First-principles data

Q: What does RPBE + transition-state theory with a kT/h prefactor give for a Ge dangling bond (backed by three Ge) near the interface of GeO2 on Ge(001) (1.5 Å into the Ge from interface 2, total charge 0, reaction: Ge• + H2 → Ge-H + H) (remark: one path at one site in one model; the released atom ends up bonded, not free; not checked against measurements)?
A: The log10 of the zero-point-corrected forward rate per second (at 125 °C) is -1.7 and the log10 of the zero-point-corrected forward rate per second (at 400 °C) is 4.5.

Task: estimate the rev-vdW-DF2//r2SCAN+rVV10 result for the etch step (*O)Si(CH3)3 + HF(g) + NH3(g) → *OH + NH3(g) + SiF(CH3)3(g) (HF breaking the last Si-O back bond, with NH3 as the proton's relay) on SiO$_2$(101) surface in the α-cristobalite phase with a silanol number of 4.9 OH/nm² (single silanols) (supercell cross-section 1.63 nm²) (remark: r2SCAN+rVV10 missed its lab check on barriers; a higher saddle may lie on the way; a lower path may exist; other bonds change too; the saddle covers only a later part of the step).
Answer: activation barrier (from the adsorbed state) 1.26 eV, transition-state energy (relative to the separated reactants) -0.30 eV and overall barrier (largest rise from any state to a later one, desorption included) 1.53 eV

Task: estimate the transition-state theory on optB88-vdW//r2SCAN+rVV10 result for the reaction GaMe3 → GaMe2* + Me* (GaMe3 = trimethylgallium) at a full inhibitor layer of aniline (bound by aniline → C6H6N* + ½ H2; 2.6 per nm²) on clean molybdenum (110) surface (surface cell area 1.54 nm², p = 10 Pa) (remark: not checked against measurements; an unconfirmed saddle; its electronic state is in doubt; the inhibitors move aside, over an unknown barrier; the product can fall back, so it assumes a further step that takes 1 s; with estimated vibrations).
Answer: log10 of the net rate per site in s⁻¹, ignoring competing reactions (150 °C) -17.6, log10 of the net rate per site in s⁻¹, ignoring competing reactions (250 °C) -17.0 and log10 of the net rate per site in s⁻¹, ignoring competing reactions (350 °C) -16.5

Q: What does B2GP-PLYP-D3(BJ)//ωB97X-D3(BJ) give for the gas-phase dissociative electron attachment e⁻ + GaF3(OMe2) → GaF2(OMe2) + F⁻ (remark: not checked against measurements)?
A: The thermochemical threshold energy at 0 K is 2.26 eV.

Q: What does transition-state theory on r2SCAN+rVV10 with PBEsol's prefactor give for a single Mo adatom on W(211) (remark: this method missed its lab check on barriers; the program warned about an electronic state; the slab's magnetism may be an artefact)?
A: The rate per path of hopping in the easiest direction (25 °C) is 0.18 s⁻¹, the rate per path of hopping in the easiest direction (100 °C) is 83 s⁻¹, the rate per path of hopping in the easiest direction (250 °C) is 87000 s⁻¹ and the rate per path of hopping in the easiest direction (400 °C) is 4.1e+06 s⁻¹.

Q: What does HSE06 on r2SCAN geometries give for an O atom (bonded to 3 In and 1 Ga at 1.88 to 2.31 Å) in amorphous InGaZnO4 (cooled at 3 K/ps) (defect-free, quenched sample 2) (remark: such values missed their lab check; a learned potential made the glass)?
A: The quadrupole coupling C_Q of ¹⁷O is -3.04 MHz.

Q: What does PBEsol ΔSCF on HSE06 geometries give for a Si atom (bonded to 3 O at 1.64 to 1.72 Å and 1 Al at 2.40 Å; 3.1 Å from the defect's centre; 0.4 Å into the amorphous Al2O3 from the interface) at an O vacancy with added F (charge -1; 1.1 Å into the amorphous Al2O3 from the interface) in a stack of amorphous Al$_2$O$_3$/amorphous SiO$_2$ heterostructure (remark: atoms' shifts narrowly missed their lab check; one small model of the interface; atoms move off their sites; the frozen core made Si's shifts 12% too large in test molecules)?
A: The core-level Si 2p binding-energy shift (relative to the same atom without the defect) is -1.69 eV, the initial-state part of the Si 2p shift (relative to the same atom without the defect) is -1.28 eV and the final-state (screening) part of the Si 2p shift (relative to the same atom without the defect) is -0.41 eV.

Q: What does DFT-PBEsol give for wurtzite Ga$_{0.75}$Sc$_{0.25}$N with 2.08% In on the cation sublattice (fully relaxed, single Ga$_{35}$Sc$_{12}$InN$_{48}$ SQS) (remark: not checked against measurements)?
A: The static permittivity perpendicular to c (at fixed strain) is 11.04 and the static permittivity along c (at fixed strain) is 13.25.